vdW-DF-cx run on tetragonal MgSn₃O₄ [P4mm] finished: calculated smallest direct gap = 1.794 eV
PET-OMat-S (machine-learned potential) run on rock-salt magnesium telluride finished: shear modulus (Hill average) = 31.80 GPa, Young's modulus (Hill average) = 77.58 GPa, elastic constant C11 = 92.63 GPa, elastic constant C12 = 22.90 GPa, elastic constant C44 = 29.91 GPa, Poisson's ratio (Hill average) = 0.220
PET-OMAD-S+D3(BJ) (machine-learned potential) run on wurtzite aluminium nitride, (0001) in-plane biaxial strain of -1.5% finished: energy relative to the unstrained cell = 7.077 meV/atom, mean in-plane stress, positive in tension = -7.512 GPa
PBE+D3 run on tetragonal Ba₃Mg₂Bi₃ [P4̄m2], at 1.5 GPa (remark: doubtful: the average over energy may be far from the value at the Fermi level itself, and can even change the other way) finished: density of states within about 0.2 eV of the Fermi level = 0.371 states/eV per atom